| compound | symmetry | case | theory | remark | result |
|---|---|---|---|---|---|
| elemental silicon-I | - | Ni interstitial paired with substitutional Se, overall spin moment 1 μB when the defect charge is +1, 0 μB when it is 0 | HISS | such values missed their lab check | relaxation energy (charge +1, from the geometry of charge 0) 0.07 eV; Huang Rhys factor (charge +1, from the geometry of charge 0) 4.5; effective phonon energy (charge +1, along the +1/0 configuration coordinate) 16 meV; relaxation energy (charge 0, from the geometry of charge +1) 0.05 eV; Huang Rhys factor (charge 0, from the geometry of charge +1) 4.4; effective phonon energy (charge 0, along the +1/0 configuration coordinate) 12 meV |
| monoclinic HfO2 | P21/c | S on O's site next to interstitial H, on the O site with 3 Hf neighbours at a mean 2.08 Å, net spin 0 μB at charge +1 and 1 μB at charge 0 | hybrid DFT (HSE06) | one charge is never the lowest (negative U); such values missed their lab check | relaxation energy (charge +1, from the geometry of charge 0) 0.97 eV; Huang Rhys factor (charge +1, from the geometry of charge 0) 25; effective phonon energy (charge +1, along the +1/0 configuration coordinate) 31 meV; effective phonon energy (charge 0, along the +1/0 configuration coordinate) 28 meV |
| c-boron nitride | - | N vacancy defect, overall spin moment 1 μB when the defect charge is +2, 0 μB when it is +1 | HISS | such values missed their lab check | relaxation energy (charge +2, from the geometry of charge +1) 1.19 eV; Huang Rhys factor (charge +2, from the geometry of charge +1) 13; effective phonon energy (charge +2, along the +2/+1 configuration coordinate) 89 meV; relaxation energy (charge +1, from the geometry of charge +2) 1.08 eV; Huang Rhys factor (charge +1, from the geometry of charge +2) 11; effective phonon energy (charge +1, along the +2/+1 configuration coordinate) 88 meV |
| beta-Ga2O3 | C2/m | Ti on Ga's site next to a vacancy of O, on the Ga site with 6 O neighbours at a mean 2.00 Å and the O site with 3 Ga neighbours at a mean 1.87 Å, net spin 0 μB at charge +1 and 1 μB at charge 0 | hybrid DFT (HSE06) | the pair isn't bound at some charges; such values missed their lab check | relaxation energy (charge +1, from the geometry of charge 0) 1.08 eV; Huang Rhys factor (charge +1, from the geometry of charge 0) 24; effective phonon energy (charge +1, along the +1/0 configuration coordinate) 39 meV; relaxation energy (charge 0, from the geometry of charge +1) 1.15 eV; Huang Rhys factor (charge 0, from the geometry of charge +1) 26; effective phonon energy (charge 0, along the +1/0 configuration coordinate) 39 meV |
| α-Al2O3 | R-3c | interstitial Ta, net spin 2 μB at charge -1 and 1 μB at charge -2, in a metastable form at charge -2 | DFT (r2SCAN) | one charge is never the lowest (negative U); the spin is unsure; such values missed their lab check | relaxation energy (charge -1, from the geometry of charge -2) 1.13 eV; Huang Rhys factor (charge -1, from the geometry of charge -2) 20; effective phonon energy (charge -1, along the -1/-2 configuration coordinate) 45 meV; relaxation energy (charge -2, from the geometry of charge -1) 1.11 eV; Huang Rhys factor (charge -2, from the geometry of charge -1) 19; effective phonon energy (charge -2, along the -1/-2 configuration coordinate) 46 meV |
| HfZrO4 | Pc | Rh on Hf's site, net spin 0 μB at charge -3 and 1 μB at charge -4, in a metastable form at charge -3 | DFT (r2SCAN) | it has rearranged away from the named sites; one charge is never the lowest (negative U); from an extrapolated curve; such values missed their lab check | relaxation energy (charge -4, from the geometry of charge -3) 1.29 eV; Huang Rhys factor (charge -4, from the geometry of charge -3) 50 |
| cassiterite (tin(IV) oxide) | - | S-for-O substitution, spin-polarized, total moment 0 μB at charge state +2 and 1 μB at charge state +1, not the lowest-energy structure but a metastable one at charge state +2 | DD-r2SCAN | one charge is never the lowest (negative U); a lower electronic state was found; from an extrapolated curve; such values missed their lab check | relaxation energy (charge +1, from the geometry of charge +2) 3.15 eV |
| alpha-quartz SiO2 | P3221 | F on O's site next to a vacancy of O, net spin 0 μB at charge +3 and 1 μB at charge +2, in a metastable form at charge +3 | DD-r2SCAN | one charge is never the lowest (negative U); the pair isn't bound at some charges; an unsure charge correction; such values missed their lab check | relaxation energy (charge +3, from the geometry of charge +2) 2.65 eV; relaxation energy (charge +2, from the geometry of charge +3) 3.39 eV |
| zinc-blende gallium monoarsenide | - | As vacancy defect paired with a Be-for-Ga substitution, m = 1 μB (q = +1) and 0 μB (q = 0), metastable geometry for q = +1 and 0 | DFT (r2SCAN) | one charge is never the lowest (negative U); one charge would lose its carrier to a band; such values missed their lab check | relaxation energy (charge 0, from the geometry of charge +1) 0.69 eV |
| diamond (carbon) | - | H interstitial paired with substitutional Sn, overall spin moment 1 μB when the defect charge is 0, 0 μB when it is -1 | hybrid DFT (HSE06) | the pair isn't bound at some charges; such values missed their lab check | relaxation energy (charge 0, from the geometry of charge -1) 0.30 eV; Huang Rhys factor (charge 0, from the geometry of charge -1) 5.4; effective phonon energy (charge 0, along the 0/-1 configuration coordinate) 55 meV; relaxation energy (charge -1, from the geometry of charge 0) 0.34 eV; Huang Rhys factor (charge -1, from the geometry of charge 0) 5.4; effective phonon energy (charge -1, along the 0/-1 configuration coordinate) 64 meV |
| monoclinic zirconium(IV) oxide | P2₁/c | N interstitial, spin-polarized, total moment 1 μB at charge state 0 and 0 μB at charge state -1, not the lowest-energy structure but a metastable one at charge state 0 | HISS | one charge is never the lowest (negative U); such values missed their lab check | relaxation energy (charge 0, from the geometry of charge -1) 1.66 eV; Huang Rhys factor (charge 0, from the geometry of charge -1) 45; effective phonon energy (charge 0, along the 0/-1 configuration coordinate) 33 meV; relaxation energy (charge -1, from the geometry of charge 0) 1.65 eV; Huang Rhys factor (charge -1, from the geometry of charge 0) 37; effective phonon energy (charge -1, along the 0/-1 configuration coordinate) 40 meV |
| InGaZnO4 | P2/m | Mg on Zn's site next to N on O's site, with its cations ordered, on the O site with 2 Ga + 2 Zn neighbours at a mean 2.03 Å, net spin 1 μB at charge 0 and 0 μB at charge -1 | hybrid DFT (HSE06) | the pair isn't bound at some charges; such values missed their lab check | relaxation energy (charge 0, from the geometry of charge -1) 1.17 eV; Huang Rhys factor (charge 0, from the geometry of charge -1) 35; effective phonon energy (charge 0, along the 0/-1 configuration coordinate) 29 meV; relaxation energy (charge -1, from the geometry of charge 0) 1.21 eV; Huang Rhys factor (charge -1, from the geometry of charge 0) 34; effective phonon energy (charge -1, along the 0/-1 configuration coordinate) 31 meV |